compound; space group; system; functional; result
Y3HfIr4; P4/mmm; compare: mixture; DFT (LDA); "volume in LDA 18.40 Å³ per atom; formation energy in LDA -0.827 eV per atom"
PtMgSi; Pnma; compare: mixture; DFT (LDA); "volume in LDA 15.52 Å³ per atom; formation energy in LDA -0.773 eV per atom"
Pa4Al3; P6/mmm; compare: mixture; DFT (LDA); "volume in LDA 20.79 Å³ per atom; formation energy in LDA -0.143 eV per atom"
Co6Ta7; R-3m; compare: mixture; DFT (LDA); "volume in LDA 13.50 Å³ per atom; formation energy in LDA -0.317 eV per atom; largest moment on an atom in LDA 0.00 μB"
Hf3Ir; I-42m; compare: mixture; DFT (LDA); "volume in LDA 19.02 Å³ per atom; formation energy in LDA -0.538 eV per atom; largest moment on an atom in LDA 0.00 μB"
PdCaSi; P21/c; compare: mixture; DFT (LDA); "volume in LDA 18.42 Å³ per atom; formation energy in LDA -0.861 eV per atom"
Sc2ZnN; Cmcm; compare: mixture; DFT (LDA); "volume in LDA 14.19 Å³ per atom; formation energy in LDA -1.336 eV per atom"